DFT results

Task: estimate the HSE06 ΔSCF on r2SCAN geometries result for an In atom (neighbours O at 2.07, 2.12, 2.15 and 2.16 Å; H at 1.89 Å; nearest metal In at 3.30 Å; 1.9 Å from the defect) at an O vacancy holding one H (charge -1; as H on metal; the missing O was bonded to 3 In and 1 Ga; nearest metals In at 1.8 Å, Ga at 1.9 Å, In at 2.4 Å, In at 2.8 Å and In at 3.4 Å) in amorphous indium gallium zinc oxide with an atomic ratio of In:Ga:Zn = 10:1:1 (remark: not checked against measurements; a learned potential made the glass; it may ionize in a larger cell; metals trap two of the electrons, and in HSE06 such forms are almost never as stable as charge +1; without the cell's charged background, about 0.2 eV higher per unit of positive charge).
Answer: core-level In 3d binding-energy shift (relative to its element's mean in the defect-free film) -0.20 eV

Task: estimate the HSE06 ΔSCF on r2SCAN geometries result for an In atom (with a share of the trapped electrons; neighbours O at 2.12, 2.25, 2.26 and 2.37 Å; nearest metal Ga at 2.51 Å; 3.59 Å from the defect) at interstitial H (charge -1; as a hydroxyl; nearest metals Zn at 2.3 Å, Zn at 2.4 Å, In at 2.6 Å, Ga at 2.6 Å and Ga at 2.7 Å) in amorphous indium gallium zinc oxide with an atomic ratio of In:Ga:Zn = 2:3:1 (remark: not checked against measurements; a learned potential made the glass; metals trap two of the electrons, and in HSE06 such forms are almost never as stable as charge +1; includes a lasting rearrangement of the glass; without the cell's charged background, about 0.2 eV higher per unit of positive charge).
Answer: core-level In 3d binding-energy shift (relative to its element's mean in the defect-free film) -0.39 eV

Q: What does HSE06 ΔSCF on r2SCAN geometries give for an In atom (with a share of the trapped electrons; neighbours O at 2.16, 2.18, 2.27 and 2.38 Å; nearest metal Zn at 2.67 Å; 1.72 Å from the defect) at an O vacancy with one H 2.6 Å away (charge -1; as H on metal; the missing O was bonded to 2 In and 1 Zn; the metals nearest to the vacant site are Zn at 1.7 Å, In at 1.7 Å, In at 1.9 Å, In at 3.2 Å and Zn at 3.7 Å) in amorphous In-Zn oxide (In:Zn = 1:2) (remark: not checked against measurements; a learned potential made the glass; metals trap two of the electrons, and in HSE06 such forms are almost never as stable as charge +1; without the cell's charged background, about 0.2 eV higher per unit of positive charge)?
A: The core-level In 3d binding-energy shift (relative to its element's mean in the defect-free film) is -0.03 eV.

Task: estimate the HSE06 ΔSCF on r2SCAN geometries result for substitutional Os on the In site (Os_{In}) in InP (indium(III) phosphide) (charge +1, atom: In with 4 P at 2.55 to 2.64 Å, 4.1 Å from the defect) (remark: such values missed their lab check, which had only other elements; one k-point can split like atoms by about 0.3 eV).
Answer: core-level In 3d binding-energy shift (relative to the perfect crystal) 0.19 eV

Task: estimate the LAK ΔSCF on r2SCAN geometries result for an In atom (with a share of the trapped electrons; neighbours O at 2.19, 2.25, 2.27 and 2.27 Å; nearest metal In at 2.98 Å; 2.76 Å from the defect) at interstitial H (charge -1; as a hydroxyl; nearest metals Ga at 2.5 Å, Ga at 2.6 Å, Ga at 2.6 Å, In at 2.8 Å and In at 2.8 Å) in amorphous indium gallium zinc oxide with an atomic ratio of In:Ga:Zn = 3:2:1 (remark: not checked against measurements; a learned potential made the glass; it may ionize in a larger cell; metals trap two of the electrons, and in HSE06 such forms are almost never as stable as charge +1; includes a lasting rearrangement of the glass; without the cell's charged background, about 0.2 eV higher per unit of positive charge).
Answer: core-level In 3d binding-energy shift (relative to its element's mean in the defect-free film) -0.26 eV

Task: estimate the HSE06 ΔSCF on r2SCAN geometries result for an In atom (with a share of the trapped electrons; neighbours O at 2.10, 2.13 and 2.21 Å; nearest metal Zn at 3.01 Å; 2.43 Å from the defect) at interstitial H (charge -1; as a hydroxyl; nearest metals In at 2.4 Å, In at 2.7 Å, In at 2.8 Å, In at 2.8 Å and Zn at 3.2 Å) in amorphous In-Zn oxide (In:Zn = 5:1) (remark: not checked against measurements; a learned potential made the glass; it may ionize in a larger cell; metals trap two of the electrons, and in HSE06 such forms are almost never as stable as charge +1; includes a lasting rearrangement of the glass; without the cell's charged background, about 0.2 eV higher per unit of positive charge).
Answer: core-level In 3d binding-energy shift (relative to its element's mean in the defect-free film) -0.26 eV

Task: estimate the HSE06 ΔSCF on r2SCAN geometries result for an In atom (neighbours O at 2.13, 2.15, 2.16 and 2.32 Å; H at 1.75 Å; nearest metal Ga at 3.00 Å; 1.75 Å from the defect) at an O vacancy holding one H (charge -1; as H on metal; the missing O was bonded to 1 In, 1 Ga and 1 Zn; nearest metals Ga at 1.5 Å, Zn at 1.7 Å, In at 2.3 Å, Zn at 3.0 Å and Zn at 3.3 Å) in low-density amorphous InGaZnO4 (5.24 g/cm³) (remark: not checked against measurements; a learned potential made the glass; it may ionize in a larger cell; metals trap two of the electrons, and in HSE06 such forms are almost never as stable as charge +1; without the cell's charged background, about 0.2 eV higher per unit of positive charge).
Answer: core-level In 3d binding-energy shift (relative to its element's mean in the defect-free film) -0.52 eV

Task: estimate the r2SCAN ΔSCF result for an In atom (with a share of the trapped electrons; neighbours O at 2.13, 2.24, 2.25, 2.26 and 2.31 Å; nearest metal In at 2.89 Å; 2.47 Å from the defect) at an O vacancy holding one H (charge -1; as H on metal; the missing O was bonded to 4 In; nearest metals In at 2.1 Å, In at 2.1 Å, In at 2.5 Å, In at 2.6 Å and In at 2.8 Å) in amorphous indium gallium zinc oxide with an atomic ratio of In:Ga:Zn = 3:1:1 (remark: not checked against measurements; a learned potential made the glass; it may ionize in a larger cell; metals trap two of the electrons, and in HSE06 such forms are almost never as stable as charge +1; without the cell's charged background, about 0.2 eV higher per unit of positive charge).
Answer: core-level In 3d binding-energy shift (relative to its element's mean in the defect-free film) -0.39 eV

Q: What does LAK ΔSCF on r2SCAN geometries give for an In atom (with a share of the trapped electrons; neighbours O at 2.15, 2.25, 2.31 and 2.31 Å; nearest metal In at 2.77 Å; 2.65 Å from the defect) at interstitial H (charge -1; as a hydroxyl; nearest metals In at 2.5 Å, Zn at 2.5 Å, In at 2.6 Å, In at 2.7 Å and In at 3.0 Å) in amorphous indium zinc oxide with an atomic In:Zn ratio of 2:1 (remark: not checked against measurements; a learned potential made the glass; it may ionize in a larger cell; metals trap two of the electrons, and in HSE06 such forms are almost never as stable as charge +1; without the cell's charged background, about 0.2 eV higher per unit of positive charge)?
A: The core-level In 3d binding-energy shift (relative to its element's mean in the defect-free film) is -0.11 eV.

Q: What does HSE06 ΔSCF on r2SCAN geometries give for an In atom (with a share of the trapped electrons; neighbours O at 2.17, 2.18, 2.28, 2.31 and 2.44 Å; nearest metal In at 2.78 Å; 4.45 Å from the defect) at interstitial H (charge -1; as a hydroxyl; nearest metals In at 2.5 Å, In at 2.5 Å, In at 2.7 Å, Zn at 2.8 Å and In at 2.9 Å) in amorphous indium zinc oxide with an atomic In:Zn ratio of 1:1 (remark: not checked against measurements; a learned potential made the glass; it may ionize in a larger cell; metals trap two of the electrons, and in HSE06 such forms are almost never as stable as charge +1; without the cell's charged background, about 0.2 eV higher per unit of positive charge)?
A: The core-level In 3d binding-energy shift (relative to its element's mean in the defect-free film) is -0.42 eV.

Q: What does r2SCAN ΔSCF give for an In atom (neighbours O at 2.08, 2.09, 2.11, 2.19 and 2.26 Å; nearest metal In at 3.16 Å; 2.41 Å from the defect) at interstitial H (charge +1; as a hydroxyl; nearest metals In at 2.4 Å, In at 2.4 Å, In at 2.8 Å, In at 2.9 Å and In at 2.9 Å) in amorphous In-Ga oxide (In:Ga = 3:1) (remark: not checked against measurements; a learned potential made the glass; without the cell's charged background, about 0.2 eV higher per unit of positive charge)?
A: The core-level In 3d binding-energy shift (relative to its element's mean in the defect-free film) is 0.31 eV.